Simulation summary

When an O atom (bonded to 1 In, 1 Ga and 1 Zn; to 1 In, 1 Ga and 2 Zn without the defect; 2.54 Å from the defect) at an O vacancy holding one H (charge +1; as H on metal; the missing O was bonded to 2 In and 1 Ga; nearest metals In at 2.0 Å, In at 2.2 Å, Ga at 2.9 Å, Ga at 3.1 Å and Zn at 3.2 Å) in low-density amorphous InGaZnO$_{4}$ (5.53 g/cm³) is calculated with r²SCAN (remark: such values missed their lab check; a learned potential made the glass), the quadrupole coupling C_Q of ¹⁷O is 4.98 MHz and the field-gradient asymmetry η is 0.71.